DFT results

| compound | system | functional | remark | NQCC C_Q for ²H [MHz] | EFG asymmetry parameter η |
|---|---|---|---|---|---|
| am-Ga<sub>2</sub>O<sub>3</sub> | H atom (neighbours Ga at 1.57 Å (which has 4 O); nearest O at 2.38 and 2.43 Å) at an O vacancy with one H 2.1 Å away (charge -1; as H on metal; the missing O was bonded to 3 Ga; the metals nearest to the vacant site are Ga at 1.4 Å, Ga at 1.6 Å, Ga at 2.2 Å, Ga at 3.2 Å and Ga at 3.6 Å) | LAK on r2SCAN geometries | such values missed their lab check, which had only other elements; a learned potential made the glass; metals trap two of the electrons | 0.082 | 0.05 |